## cinnabar-type HgTe
rev-vdW-DF2 results
enthalpy of formation: -0.08 eV/atom
observed: HgTe (cubic, F-43m): formation enthalpy -32.2 kJ/mol (298 K)

## K₂PdBi₂ intermetallic (Cmmm, orthorhombic)
r2SCAN+rVV10 results
enthalpy of formation: -0.40 eV/atom

## calcium zinc arsenide CaZnAs₂ (Imm2, orthorhombic)
r2SCAN+rVV10 results
enthalpy of formation: -0.80 eV/atom

## cesium scandium bromide Cs₂ScBr₅ (Cmcm, orthorhombic)
r2SCAN+rVV10 results
enthalpy of formation: -2.06 eV/atom

## NaLuSn intermetallic (Pnma, orthorhombic)
r2SCAN results
enthalpy of formation: -0.40 eV/atom

## Ba₂MnIF₅ (C2/m, monoclinic)
r2SCAN results
enthalpy of formation: -3.36 eV/atom

## SmAg₄In intermetallic (R3m, rhombohedral)
r2SCAN results
enthalpy of formation: -0.23 eV/atom

## Mn5Cl8 (P-3m1)
r2SCAN+U+rVV10 results
enthalpy of formation: -1.43 eV/atom

## K₂PtBi₂ intermetallic (P4/mbm, tetragonal)
r2SCAN+rVV10 results
enthalpy of formation: -0.35 eV/atom

## protactinium cobalt boride PaCo₃B₂ (P6/mmm, hexagonal)
r2SCAN results
enthalpy of formation: -0.43 eV/atom

## BeAlON (P-3m1, trigonal)
r2SCAN results
enthalpy of formation: -2.16 eV/atom

## cobalt molybdenum nitride Co₅Mo₇N₁₂ (R-3, rhombohedral)
r2SCAN results
enthalpy of formation: -0.37 eV/atom

## KCaBi intermetallic (P4/nmm, tetragonal)
PBE results
enthalpy of formation: -0.71 eV/atom

## calcium rhenium boride CaReB₄ (Cmmm, orthorhombic)
r2SCAN results
enthalpy of formation: -0.44 eV/atom

## manganese iridium carbide Mn₃IrC (Pm-3m, cubic)
r2SCAN results
enthalpy of formation: -0.16 eV/atom

## potassium platinum germanide K₄Pt₃Ge₅ (R3, rhombohedral), treated as non-magnetic
r2SCAN results
enthalpy of formation: -0.38 eV/atom